formula & space group & system & method & remark & theoretical band gap [eV] & experimental value \\
\hline
CuPS & Pnma, No. 62 & (010)-oriented surface, film thickness 8.8 Å & MS-PBEl & - & 0.0 & - \\
NaCl-type CuO & - & - & PBEsol+D3 & - & 0.0 & - \\
ordered W$_{0.5}$Mo$_{0.5}$Pt$_2$ & P4/mmm, No. 123 & (110)-oriented surface, film thickness 7.8 Å & SCAN+rVV10 & - & 0.0 & - \\
BeZn2S3 & Imm2 & (010) surface, 11.0 Å film & DFT (LDA) & doubtful: the result may owe much to the strain of another method's geometry & 2.7 & - \\
GaPt$_3$Fe & C2/c, No. 15 & (001)-oriented surface, film thickness 8.7 Å & DFT-HSE06 & - & 0.0 & - \\
MgRb$_2$Cl$_2$I$_2$ & I4/mmm, No. 139 & (100)-oriented surface, film thickness 10.2 Å & r2SCAN+rVV10 & - & 4.0 & - \\
Sn$_3$Ni$_2$ & P6$_3$/mmc, No. 194 & (0001)-oriented surface, film thickness 18.5 Å & DFT-HSE06 & - & 0.0 & - \\
Al$_3$ZnPt$_4$ & I4/mmm, No. 139 & (100)-oriented surface, film thickness 4.0 Å & DFT-HSE06 & - & 0.0 & - \\
AuRuIr$_2$Ca$_2$ & C2/m, No. 12 & - & vdW-DF-cx & - & 0.0 & - \\
PbHgMg$_4$Se$_4$Te$_2$ & Cm, No. 8 & - & DFT-PBEsol & - & 1.0 & - \\
Ga3AlPAs3 & P3m1 & (11-20) surface, 5.9 Å film & DFT-r2SCAN & - & 1.2 & - \\
Sr$_2$K$_2$STe$_2$ & Immm, No. 71 & - & BEEF-vdW & - & 1.9 & - \\
InCoTi$_2$ & P-1, No. 2 & - & BEEF-vdW & - & 0.0 & - \\
SnAlBaH & P3m1, No. 156 & (11-20)-oriented surface, film thickness 4.6 Å & vdW-DF-cx & - & 0.5 & - \\
SnPb$_3$SSe$_3$ & Cm, No. 8 & (010)-oriented surface, film thickness 8.5 Å & DFT-HSE06 & - & 1.6 & - \\
ordered Nb$_2$BSn$_{0.5}$Ge$_{0.5}$ & P-6m2, No. 187 & (11-20)-oriented surface, film thickness 8.2 Å & DFT-HSE06 & - & 0.0 & - \\
Sn$_6$CuAu$_3$Pd$_2$ & P-3m1, No. 164 & (10-10)-oriented surface, film thickness 3.6 Å & DFT-HSE06 & - & 0.0 & - \\
Sn$_4$MnSe$_5$ & I4, No. 79 & - & DFT-PBEsol & - & 0.0 & - \\
InPd & P2$_1$3, No. 198 & (001)-oriented surface, film thickness 5.2 Å & DFT-PBEsol & - & 0.0 & bulk InPd (B2, Pm-3m): band gap = 0 eV (a metal, no gap) \\
CdPbBr$_2$I$_2$ & C2/m, No. 12 & freestanding sheet, layer count 4 & rVV10 & - & 2.2 & - \\
CoAlCl6 & C2 & - & DFT-HSE06 & - & 3.4 & - \\
Ti4SnBiN2 & P-6m2 & (11-20) surface, 6.4 Å film & DFT-r2SCAN & - & 0.0 & - \\
Ti$_4$N & Cmmm, No. 65 & - & DFT-PBEsol & - & 0.0 & - \\
ordered Ge$_{0.5}$Si$_{0.5}$O$_2$ & Cmmm, No. 65 & (010)-oriented surface, film thickness 12.3 Å & HSEsol & - & 4.4 & - \\